| Compound | Space group | Method | Static k value |
|---|---|---|---|
| Ca1 Ra1 Se2 | R$\bar{3}$m, rhombohedral | PBEsol | 13.4 |